Computed values

Calculations on Ba6Sr2MgCa3 in Imm2 (+1.5% uniaxial strain along [100]) with DFT-r2SCAN yield a longest distance from Mg to its first shell of neighbours of 4.061 Å and a mean transverse strain of -0.392 %.
With DFT-r2SCAN, we obtain for Lu2Sn in P63/mmc, No. 194 an energy of formation of -0.53 eV/atom.